DFT results

With HSE06-D3(BJ)//r²SCAN+rVV10, we obtain for the reaction [C8H17S]* + Hf(NMe2)4 → NMe2* + [C8H17S]Hf(NMe2)3 (Hf(NMe2)4 = tetrakis(dimethylamido)hafnium) at a full inhibitor layer of 1-octanethiol (bound by OctSH + OH* → C8H17S* + H2O; 4.2 per nm²) on amorphous HfO2 with 6.7×10¹⁴ OH/cm² (1.19 nm² of surface per supercell) (remark: not checked against measurements; one patch of a glass that a learned potential made) a ΔE_rxn (separated reactants → adsorbed products) of 2.09 eV.